Calculations on a neutral Al-on-Ga antisite defect (Al$_{Ga}$) (site 1 of 2) in GaAlAs$_{2}$ (gallium aluminum arsenide) in Cm, #8 (32-atom cell) with r2SCAN meta-GGA yield a mean outward shift of the defect site's first shell of neighbours of -0.004 Å and a largest shift of a host atom of 0.006 Å.
With DFT (PBEsol), we obtain for Nb substituting for W in WMoO6 in P4mm (1 in 4) a computed widest gap near the Fermi level of 0.477 eV and a computed gap between filled and empty levels of 0.000 eV.
Calculations on the (001) face of Li$_{4}$NH (lithium nitride hydride) in I4$_{1}$/a, #88 (7.4 Å film) with WC yield a computed smallest direct gap of 1.231 eV.
Calculations on the (100) face of WIrO$_{4}$ (tungsten iridium oxide) in Cmmm, #65 (13.1 Å film) with r2SCAN meta-GGA yield a density of states within about 0.2 eV of the Fermi level of 0.440 states/eV per atom.
Calculations on Y$_{3}$Ag$_{2}$AuMg$_{3}$ intermetallic in Amm2, #38 with AM05 yield a density of states within about 0.4 eV of the Fermi level of 0.867 states/eV per atom.
Calculations on a neutral Zn vacancy defect (Vac$_{Zn}$) in MgZn intermetallic in P6$_{3}$/mmc, #194 (36-atom cell) with DFT (PBEsol) yield a density of states within about 0.4 eV of the Fermi level of 0.306 states/eV per atom.
With DFT (PBEsol), we obtain for zinc-blende mercuric telluride a bulk modulus of 42 GPa. As measured, it has a bulk modulus of 44 GPa (cubic ZnS type, mean cation polyhedral modulus, equals crystal's by symmetry).
Calculations on N incorporated on the S sublattice (N$_{S}$) (next to 3 Mo) in TaMoS$_{4}$ (tantalum molybdenum sulfide) in P$\bar{6}$m2, #187 (1 in 16) with vdW-DF-C09 (remark: doubtful: it includes the strain energy of another functional's geometry) yield a substitution energy of 1.75 eV.
Calculations on Hf incorporated on the Y sublattice (Hf$_{Y}$) (20-fold site) in YCo$_{4}$B (yttrium cobalt boride) in P6/mmm, #191 (1 in 6) with DFT (PBEsol) (remark: doubtful) yield a net spin moment of the cell of 17.95 μB.
Calculations on the (001) face of In$_{2}$B (indium boride) in Pnnm, #58 (3.8 Å film) with DFT (PBE) yield a surface energy of 0.52 J/m2.
Calculations on the (11$\bar{2}$0) face of ilmenite-type LN in R$\bar{3}$, #148 (5.2 Å film) with HSE06@PBE yield an electron affinity of 2.64 eV. When LiNbO3 (R3c) is measured, the electron affinity is 1.5 eV.
With GFN1-xTB (tight binding), we obtain for SiSn in F$\bar{4}$3m, #216 a shear modulus (Hill average) of 23.90 GPa, a Young's modulus (Hill average) of 63.75 GPa, an elastic constant C11 of 85.69 GPa, an elastic constant C12 of 52.89 GPa, an elastic constant C44 of 30.77 GPa and a Poisson's ratio (Hill average) of 0.334.
Calculations on SnGe2Si5 in Cm with GFN1-xTB (tight binding) yield a volume of 23.6 Å³/atom.
Calculations on the (001) surface of TaNO in C2/m (19.2 Å film) with DFT (PBEsol) yield an ionization potential of 6.09 eV.
With rev-vdW-DF2, we obtain for WMoTe4 in C2/m (remark: doubtful) a hole mass (harmonic mean over directions) of 1.507 m_e.
Calculations on the (110) surface of ZnTe in F-43m (4.3 Å film) with DFT (PBE) (remark: doubtful: it includes the strain energy of another functional's geometry) yield a surface energy of 0.18 J/m2. As measured, it has a surface energy of 0.56 J/m² ((110) face, fracture energy, fracture experiments).
With DFT-LDA, we obtain for Ge$_{3}$Sc$_{6}$Sb$_{6}$As$_{2}$Te$_{19}$ in Cm, #8 (close pair) an interaction energy of the pair (negative for attraction) of -0.947 eV.
Calculations on Mn substituting for V in VWN2 in Imm2 (1 in 8) with r2SCAN meta-GGA yield a lattice constant a of 2.820 Å, a lattice constant b of 5.497 Å, a lattice constant c of 4.863 Å, a mean distance from the doped site to its 6 nearest neighbours of 2.199 Å and a change in volume per atom of 0.618 %.
Calculations on NaLiBa$_{6}$N$_{2}$ (sodium lithium barium nitride) in P$\bar{6}$m2, #187 with DFT (PBEsol) yield a lattice constant a of 8.256 Å, a lattice constant c of 6.843 Å, a density of 3.625 g/cm³, a mean distance to the nearest neighbour of 2.991 Å and a mean distance from Ba to its 2 nearest neighbours of 2.705 Å.
Calculations on C substituting for N (site 2 of 2) in B3N2P in P3m1 (1 in 8) with DFT (PBEsol) yield a substitution energy of 1.08 eV.
Calculations on Na$_{7}$LiB$_{4}$O$_{10}$ in P1, #1 with DFT (PBE) yield a mean distance from Li to its 4 nearest neighbours of 2.149 Å.
With rev-vdW-DF2, we obtain for a neutral Se vacancy defect (Vac$_{Se}$) (site 4 of 4) in WMo$_{3}$S$_{4}$Se$_{4}$ in Pm, #6 (24-atom cell) a computed widest gap near the Fermi level of 0.513 eV and a computed gap between filled and empty levels of 0.513 eV.
Calculations on the (11$\bar{2}$0) face of thallium indium sulfide-II in R$\bar{3}$m, #166 (3.8 Å film) with HSE06 hybrid DFT yield a computed band gap of 2.62 eV. When bulk TlInS2 (C2/c) is measured, the band gap is 2.2 eV (indirect).
Calculations on Ti$_{3}$HfCN$_{3}$ in R3m, #160 with DFT (PBE) yield a lattice constant a of 3.086 Å, a lattice constant c of 30.05 Å, a density of 7.561 g/cm³, a mean distance to the nearest neighbour of 2.160 Å and a shortest distance between two atoms of 2.136 Å.
Calculations on the (100) face of B-phase vanadium(IV) oxide (17.2 Å film) with DFT (PBE) yield a magnetic moment of 0.33 μB/atom.
Calculations on Ba$_{2}$OI$_{2}$ in Ibam, #72 with MACE-MPA-0 (machine-learned potential) yield a volume of 37.3 Å³/atom.
With WC, we obtain for the (111) face of bcc gold (3.7 Å film) (remark: doubtful: it includes the strain energy of another functional's geometry) a surface energy of 1.30 J/m2. Measurements on Au (Fm-3m) find a mean surface energy of 1.37 J/m².
With MACE-MPA-0 (machine-learned potential), we obtain for LiLa$_{5}$Si$_{4}$ (lithium lanthanum silicide) in Amm2, #38 a formation energy of -0.53 eV/atom.
Calculations on Ti$_{2}$ZrSnO$_{8}$ (titanium zirconium tin oxide) in I$\bar{4}$, #82 with rigid-ion Morse (force field) yield a bulk modulus of 173 GPa.
With DFT (PBEsol), we obtain for B20 PtAl in P2$_{1}$3, #198 (remark: doubtful) a density of states within about 0.4 eV of the Fermi level of 0.177 states/eV per atom.
Calculations on InGaAl₃B₃N₈ in Pm with DFT (PBEsol) yield a volume of 9.2 Å³/atom.
With SevenNet-0 (machine-learned potential), we obtain for a neutral Ga-on-P antisite defect (Ga$_{P}$) (next to 3 Ga and 1 In) in InGaP$_{2}$ (indium gallium phosphide) in Pmn2$_{1}$, #31 (under -2.25% of biaxial strain in the (001) plane, 32-atom cell, from the pure elements) a formation energy of 1.30 eV.